{"compound": "tetragonal Y₄CO₂N", "space_group": "I4/mmm", "method": "r2SCAN meta-GGA", "nearest-neighbour bond length d(Y–N) [Å]": 2.42, "nearest-neighbour bond length d(Y–O) [Å]": 2.43, "nearest-neighbour bond length d(Y–C) [Å]": 2.45}